We ran rev-vdW-DF2 on NH2NH adsorbed on Ru(0001) precovered with 1.9 (Cp) per nm² (1.59 nm² cell) (remark: this method missed its lab check on clean surfaces; the clean surface's cell may differ in width) and found that its change in adsorption energy from the clean surface (positive if weaker) is 0.34 eV.

When adsorbed CO₂ on Mo(110) with preadsorbed CO at 10.7 per nm² (1.12 nm² cell) is calculated with RPBE//rev-vdW-DF2 (remark: the same calculation in rev-vdW-DF2 missed its lab check on clean surfaces; it binds differently on the clean surface), the change in adsorption energy from the clean surface (positive if weaker) is 0.63 eV.

We ran optB88-vdW//rev-vdW-DF2 on adsorbed Rh(CH₂CHCH₂)₃ on Rh(111) with preadsorbed CH₂CHCH₂ at 3.2 per nm² (1.57 nm² cell) (remark: the same calculation in rev-vdW-DF2 missed its lab check on clean surfaces; it may split as it lands; it binds differently on the clean surface) and found that its change in adsorption energy from the clean surface (positive if weaker) is 0.72 eV.

When atomic H adsorbed on Al/Ni-terminated NiAl(110) precovered with 0.6 Ni(Cp) per nm² (1.64 nm² cell) is calculated with rev-vdW-DF2 (remark: this method missed its lab check on clean surfaces; the clean surface's cell may differ in width), the change in adsorption energy from the clean surface (positive if weaker) is -0.05 eV.

We ran optB88-vdW//rev-vdW-DF2 on HCl adsorbed on Ir(111) precovered with 5.8 I per nm² (1.03 nm² cell) (remark: the same calculation in rev-vdW-DF2 missed its lab check on clean surfaces; it binds differently on the clean surface) and found that its change in adsorption energy from the clean surface (positive if weaker) is -0.23 eV.

When Al(CH3CH(CH2)CH3)3 adsorbed on Al-terminated θ-CuAl2(001) precovered with 1.6 acac per nm² (1.83 nm² cell, acac: acetylacetonate) is calculated with optB88-vdW//rev-vdW-DF2 (remark: the same calculation in rev-vdW-DF2 missed its lab check on clean surfaces; an adsorbed state may be short-lived), the change in adsorption energy from the clean surface (positive if weaker) is 0.26 eV.